Simulation summary

According to r²SCAN, Au1 Ga4 La2 Pt3 (P$\bar{4}$m2) has a La 5d orbital occupancy per atom of 2.0, a band center ε_5d − E$_{F}$ of occupied La states of -2.66 eV, a La 4f orbital occupancy per atom of 0.2, a band center ε_4f − E$_{F}$ of occupied La states of -1.94 eV, a Pt 5d orbital occupancy per atom of 9.0 and a band center ε_5d − E$_{F}$ of occupied Pt states of -3.46 eV. At the r²SCAN level, ordered Ba$_{0.75}$Sr$_{0.25}$ (P4/mmm) shows a V/N of 65.0 A^3/atom. According to r²SCAN, In2 La2 O1 Sc2 (I4/mmm) has a V/N of 24.9 A^3/atom. According to r²SCAN, Ca2 Ga2 Mg3 (C2/m) has a shortest Mg–Ga distance of 2.83 Å and a shortest Ca–Ga distance of 3.17 Å. According to r²SCAN, Ta2V3Ga (R-3m) has a size of the V NMR quadrupolar coupling C$_{Q}$ of 3.88 MHz, a frequency of the uppermost V NQR line of 0.814 MHz, a gallium electric field gradient (V$_{zz}$) of -5.30 ×10²¹ V/m², an EFG asymmetry (Ga) of 0.00, a size of the Ga NMR quadrupolar coupling C$_{Q}$ of 21.9 MHz and a frequency of the uppermost Ga NQR line of 11.0 MHz. According to r²SCAN, Ga1 Mn1 (C2/m) has a mean Bader atomic volume of manganese of 12.9 Å3 and a mean Bader atomic volume of gallium of 15.8 Å3. At the r²SCAN+rVV10 level, (AsCl4)(AsF6) (P4/n) shows a chlorine electric field gradient (V$_{zz}$) of 37.1 ×10²¹ V/m², an EFG asymmetry (Cl) of 0.03, a size of the Cl NMR quadrupolar coupling C$_{Q}$ of 73.3 MHz and a frequency of the uppermost Cl NQR line of 36.7 MHz. According to r²SCAN, Ca1 Mg1 S2 (Cmcm) has a density-of-states mass of conduction electrons of 1.0 mₑ, an effective conduction band density of states (300 K) of 2.7e+19 per cm³, an energy separation between the two lowest conduction bands of 0.28 eV, a hole effective mass of 0.76 mₑ, a m$_{h}$* (DOS) of 0.94 mₑ and an effective density of states for holes at T = 300 K of 2.3e+19 per cm³. At the r²SCAN level, La2 Pd1 Pt1 Zn4 (Amm2) shows a spectral width of the hyperbolic regime of 0.00 eV and an avg. Im ε$_{inter}$ for λ from 800 to 2500 nm of 33. At the r²SCAN level, Sc1 Si4 Sr1 (Pbam) shows a real part of the dielectric function at 633 nm of -4.8 and an imaginary dielectric function ε$_{2}$(633 nm) of 14. According to r²SCAN, Mg11 Sr1 Zn1 (C2/m) has a strontium electric field gradient (V$_{zz}$) of 1.29 ×10²¹ V/m², an EFG asymmetry (Sr) of 0.07, a size of the Sr NMR quadrupolar coupling C$_{Q}$ of 9.49 MHz, a frequency of the uppermost Sr NQR line of 1.58 MHz, a zinc electric field gradient (V$_{zz}$) of -1.19 ×10²¹ V/m² and an EFG asymmetry (Zn) of 0.37. At the r²SCAN level, Ag1 Pt7 (Fm$\bar{3}$m) shows an ε″ (interband, 0.5 eV) of 107, an ε″ (interband, 0.75 eV) of 68, an ε″ (interband, 1 eV) of 44, an ε″ (interband, 1.25 eV) of 29, an ε″ (interband, 1.5 eV) of 25 and an ε″ (interband, 2 eV) of 18. At the r²SCAN level, Ir1 Nb6 Ta1 (Cmmm) shows a density of states at the Fermi energy including spin-orbit interaction of 0.79 per eV per atom and an atomization energy per atom with SOC of 6.73 eV per atom. According to r²SCAN, Ga1 La2 Pt3 (Fmmm) has a DOS(E$_{F}$) of 0.55 per eV per atom. At the r²SCAN level, Ag8 Ca1 Cu4 (I4/mmm) shows a spectral width of the hyperbolic regime of 0.00 eV and an avg. Im ε$_{inter}$ for λ from 800 to 2500 nm of 32. At the r²SCAN level, Al1 O4 V1 (C2/m) shows an energy offset between the first and second valence bands of 0.09 eV.